Computed values

At the hybrid DFT (HSE06) level, C2PCl9 in R-3m shows a calculated minimum direct band gap of 4.77 eV and a bandgap calculated with spin–orbit coupling (SOC) of 4.70 eV.
At the r2SCAN+rVV10 level, CrSn3Se6 in R3 shows a Cr–Se nearest-neighbor distance of 2.54 Å and a Sn–Se nearest-neighbor distance of 2.71 Å.
According to hybrid DFT (HSE06), CrNpOSe2 in C2/m has a calculated minimum direct band gap of 0.59 eV.
According to DFT (r2SCAN), CaLa2Al in P4/mmm has a λ at the reflectance dip of 470 nm and a dip reflectivity R_dip of 49 %.
According to DFT (r2SCAN), Y2NiCu3Ge4 in P-4m2 has a G of 34.3 GPa, a Young modulus of 93.5 GPa, a transverse contraction ratio of 0.36, a D_calc of 7.20 g/cm3, a bulk modulus of 112 GPa and a universal anisotropy factor AU of 0.29.
At the DFT (r2SCAN) level, Na4(AsO4)(OH) in Pnma shows an E_form of -1.75 eV atom⁻¹.
According to DFT (r2SCAN), Mg3CuAg2In3 in P-62m has a R at λ = 450 nm of 79 %, a R at λ = 550 nm of 76 %, a R at λ = 633 nm of 74 % and a R at λ = 650 nm of 73 %.
According to DFT (r2SCAN), Ti4NbAu3 in P4/mmm has a Ti 3d projected DOS at the Fermi level (states/eV per Ti atom) of 1.16, a Nb 4d projected DOS at the Fermi level (states/eV per Nb atom) of 0.86 and an Au 5d projected DOS at the Fermi level (states/eV per Au atom) of 0.12.